{"formula": "GaS", "sg": "R-3m", "case": "sheet, 1 layer", "xc": "r²SCAN+D3(BJ)", "cleavage energy [J/m²]": 0.3}
{"formula": "ordered Zr0.5Ti0.5Se2", "sg": "P2/m, No. 10", "case": "two-dimensional (2D) nanosheet, 2 layers", "xc": "PBE+D3(BJ)", "cleavage energy [J/m²]": 0.5}
{"formula": "WVS4", "sg": "C2/m, No. 12", "case": "two-dimensional (2D) nanosheet, 3 layers", "xc": "r²SCAN+D3(BJ)-ATM", "cleavage energy [J/m²]": 0.4}
{"formula": "GeSb2S2Te2", "sg": "R3m, No. 160", "case": "two-dimensional (2D) nanosheet, 2 layers", "xc": "r²SCAN+rVV10", "cleavage energy [J/m²]": 0.3}
{"formula": "tantalum disulfide (TaS2)", "sg": "R-3m, No. 166", "case": "two-dimensional (2D) nanosheet, 5 layers", "xc": "rSCAN", "remark": "doubtful: it includes the strain energy of another functional's geometry", "cleavage energy [J/m²]": 0.0}
{"formula": "WSSe", "sg": "Cm, No. 8", "case": "two-dimensional (2D) nanosheet, 3 layers", "xc": "MACE-MPA-0+D3(BJ) (machine-learned potential)", "cleavage energy [J/m²]": 0.5}
{"formula": "rhombohedral bismuth telluride", "case": "two-dimensional (2D) nanosheet, 2 layers", "xc": "CHGNet 0.3.0+D3(BJ) (machine-learned potential)", "cleavage energy [J/m²]": 0.4}
{"formula": "tetradymite-type Sb2SeTe2", "case": "two-dimensional (2D) nanosheet, 3 layers", "xc": "PBE+D3(BJ)", "cleavage energy [J/m²]": 0.5}